First-principles data

r2SCAN meta-GGA gives an O atom (bonded to 2 Ga and 1 Zn; 3.03 Å from the defect) at interstitial H (charge -1; as a hydroxyl; nearest metals Ga at 2.3 Å, Ga at 2.5 Å, Ga at 2.6 Å, Zn at 2.6 Å and In at 2.6 Å) in amorphous In-Ga-Zn oxide (In:Ga:Zn = 2:1:2) (remark: such values missed their lab check; a learned potential made the glass; metals trap two of the electrons, and in HSE06 such forms are almost never as stable as charge +1; includes a lasting rearrangement of the glass) a ¹⁷O QCC (C_Q) of 5.42 MHz and an electric field gradient asymmetry parameter of 0.25.
r2SCAN with semicore states predicts that an O atom (bonded to 3 In and 1 Zn at 2.08 to 2.35 Å) in amorphous indium-zinc oxide (1:3 In:Zn) (melt-quench model no. 5, without defects) (remark: such values missed their lab check; a learned potential made the glass) has a ¹⁷O QCC (C_Q) of 2.08 MHz.
LAK on r2SCAN geometries gives an O atom (bonded to 1 In and 2 Zn; 3.14 Å from the defect) at an O vacancy with one H 3.6 Å away (charge -1; as H on metal; the missing O was bonded to 1 In and 3 Zn; the metals nearest to the vacant site are In at 2.0 Å, Zn at 2.1 Å, In at 2.4 Å, In at 2.6 Å and Zn at 3.1 Å) in amorphous indium-zinc oxide (1:1 In:Zn) (remark: such values missed their lab check; a learned potential made the glass; it may ionize in a larger cell; metals trap two of the electrons, and in HSE06 such forms are almost never as stable as charge +1) a ¹⁷O QCC (C_Q) of 3.68 MHz.
r2SCAN meta-GGA predicts that an O atom (bonded to 4 In; 2.70 Å from the defect) at interstitial H (charge +1; as a hydroxyl; nearest metals In at 2.6 Å, In at 2.6 Å, In at 2.6 Å, In at 2.7 Å and In at 2.8 Å) in amorphous In2O3 (remark: such values missed their lab check; a learned potential made the glass) has a ¹⁷O QCC (C_Q) of 1.80 MHz and an electric field gradient asymmetry parameter of 0.46.